Calculations on orthorhombic Al₃Ti₄Ta₂NbO₂₀ [Pnc2] with Meep, on r2SCAN with the gap of HSE06 yield an extinction ratio of the wire grid at 193 nm of 39.1 dB and a 193 nm transmittance as a wire-grid polarizer of 26 %.
Calculations on cubic Ti₈N₇ (titanium nitride) [Fm-3m] with a calculation of the electrons' pair interaction (RPA screening on LDA's bands) yield a screened Coulomb parameter N(E_F)⟨W⟩_FS of 0.44.
With r2SCAN meta-GGA, we obtain for YSnSe3 [Imm2] an E_f of -1.19 eV/atom.
Calculations on orthorhombic Sr₂Sn intermetallic [Pnma] (temperature: 600, bands: hse06, carriers: electrons, doping: 19) with strained cells' stresses (r2SCAN) yield an input longitudinal modulus for the AMSET calculation of 48 GPa.
With HSE06 hybrid DFT, we obtain for α-LaS₂ a calculated electronic band gap of 1.27 eV.
Calculations on the (110) surface of zinc-blende GaP [F-43m] with r2SCAN meta-GGA yield an E_surf of 0.91 J m-2. Measurements on it find a surface energy of 1.5 J/m² (single crystal, (110) face, indentation bend fracture).
Calculations on the (211) surface of Y3InN [Pm-3m] with r2SCAN meta-GGA yield a WF of 2.86 eV.
With Boltzmann equation in r2SCAN, we obtain for tetragonal LiZn₁₄Pd₄AlO₂₀ [P-42m] (temperature: 300, grain: 20) a direction-averaged lattice contribution to the thermal conductivity at 300 K from Boltzmann transport theory at the r2SCAN level of 17.10 W m-1 K-1, a smallest principal value of the lattice thermal conductivity tensor at 300 K from the Boltzmann transport equation with r²SCAN of 10.22 W m-1 K-1, a r2SCAN Boltzmann-transport lattice thermal conductivity anisotropy (highest/lowest direction) at 300 K of 2.01, a mean relative spectral width of the phonon modes at 300 K from Boltzmann transport theory at the r²SCAN level of 0.74 %, a r2SCAN BTE coherent share of κ_lat at 300 K of 4.29 % and an average lattice thermal conductivity at 300 K for a grain size of 20 nm (r2SCAN) of 5.7 W m-1 K-1.